Calculated properties

Formula, Symmetry, System, Method, Remark, Result
MgF2 surface with (110) orientation, -, "ligand transfer F* + AlCl(CH3)2 → CH3* + AlFCl(CH3), which hands CH3 to a top Mg atom (originally bonded to 5 F), A = 1.58 nm² per surface cell", r²SCAN+rVV10, this method missed its lab check on barriers; a higher saddle may lie on the way; a lower path may exist; the barrier may be largely the molecule's release from another site; the product has a lower form; the saddle may be that of another motion, "maximum energy climb along the path through desorption, from any state to a later one 4.01 eV"
the reaction Ti(C6H6)2(g) + SiCl4(g) + 2 H2(g) → TiSi(s) + 2 C6H6(g) + 4 HCl(g), -, -, r²SCAN+rVV10//rev-vdW-DF2, "this method missed its lab check, putting depositions too far uphill", E_elec(products) − E_elec(reactants) 1.72 eV; reaction free energy at 200 °C with each gas at 1 bar 0.30 eV; reaction free energy at 300 °C with each gas at 1 bar 0.01 eV; reaction free energy at 400 °C with each gas at 1 bar -0.29 eV
Hf1 O4 Zr1, "Pc, #7", "nearest-neighbor Mg_{Hf}–Si_{Hf} pair, polar orthorhombic phase, Hf and Zr in alternate (001) planes, charge -1, spin 1/2, about C1 symmetry, nucleus: O with 2 Hf at 2.08 to 2.15 Å, 1 Zr at 2.20 Å and 1 O at 2.34 Å, 2.34 Å from the atom with the most spin", HSE06 hybrid DFT, this charge is never the stable one, ¹⁷O principal hyperfine coupling constant (smallest in magnitude) -5.63 MHz; oxygen-17 hyperfine interaction tensor eigenvalue with the middle absolute value -6.42 MHz; largest-magnitude principal value of the ¹⁷O hyperfine tensor -113 MHz; core-polarisation term of the isotropic ¹⁷O HFCC 30.6 MHz
4H-SiC, -, "nearest-neighbor Be_{Si}–O_{i} pair, 4H polytype, charge -1, spin 1/2, on the quasi-cubic site of Si, about Cs symmetry, nucleus: C with 3 Si at 1.85 to 1.87 Å and 1 Be at 1.92 Å, 3.06 Å from the atom with the most spin", HSE06 hybrid DFT, -, ¹³C hyperfine tensor eigenvalue with the smallest absolute value 25.3 MHz; intermediate-magnitude principal value of the ¹³C hyperfine tensor 25.6 MHz; largest-magnitude principal component of the carbon-13 HFC tensor 34.0 MHz; core spin-polarisation contribution to the ¹³C Fermi contact term -2.37 MHz
α-cristobalite SiO2(101) surface with 4.9 single silanol groups per nm², -, "band of the O-H stretch of weakly hydrogen-bonded OH bonded to Si (the lower in wavenumber of 2 such; 2 modes per cell) at the reacting site before the step O-H* + MoCl5 → O-MoCl4* + HCl, A_cell = 1.6 nm²", rev-vdW-DF2, such values missed their lab check in r2SCAN+rVV10, intensity-weighted mean harmonic frequency 3539 cm^-1
Al diffusion along the Σ5 (310)[001] symmetric tilt grain boundary in fcc Rh, -, -, GGA-PBEsol, the same calculation in r2SCAN missed its lab check, Q ∥ [1-30] (incl. any defect formation) 2.40 eV
zircon-type ZrSiO4, -, "nearest-neighbor Al_{Si}–Y_{Zr} pair, charge -1, spin 1/2, about Cs symmetry, nucleus: Si with 4 O at 1.62 to 1.63 Å, 3.51 Å from the atom with the most spin, mean of 2 alike", PBEsol on HSE06 geometries, -, net spin within the atom's Voronoi cell 0.000 electrons
transition state of the gas-phase abstraction Ru(cymene)(tmm) + CH3 → Ru(cyclo[C(CH(CH3)2)CHCHC(CH2)CHCH])(tmm) + CH4, -, "doublet path; cymene: p-cymene, tmm: trimethylenemethane", ωB97X-D3(BJ), -, bond-breaking C···H distance 1.31 Å; Mayer bond order (MBO) of the C–H bond being broken 0.54; forming C–H bond length 1.38 Å; Mayer bond order between the bond-forming C and H atoms 0.51
aqueous half-reaction [CrF3(H2O)3] + e⁻ ⇌ [CrF3(H2O)2]⁻ + H2O, -, -, PBE0-D3(BJ)/SMD//B3LYP-D4 with 12 explicit outer waters, the method's mean absolute error on like measurements is 0.19 V, standard potential E° vs. SHE -0.64 V
O3 Pb1 Zr1, "Pbam, #55", Pt_{i} defect, DD-RSH-CAM, this charge state isn't settled, "shortest Pt–O bond length, q = +5 2.02 Å; shortest Pt–O bond length, q = +4 2.02 Å; shortest Pt–O bond length, q = +3 2.01 Å; shortest Pt–O bond length, q = +2 2.02 Å; shortest Pt–O bond length, q = 0 2.03 Å; shortest Pt–O bond length, q = -2 2.24 Å"
a-GeSe, -, "reaction Ge-Ge + HF → Ge-F + H-Ge of one molecule with one Ge-Ge bond, for the bond with the lowest-energy transition state found", r²SCAN on r²SCAN+rVV10 geometries, "barely checked against measurements; a learned potential made the glass; probably about 0.2 eV too low, to judge by coupled cluster on molecules", reaction barrier measured from the molecule's most stable state beside the bond 0.70 eV
W monomer on Ta(110) with a quarter of the first-layer atoms replaced by Ru, -, -, r²SCAN+rVV10, the added element's arrangement is assumed, energy change on swapping places with a surface atom -0.894 eV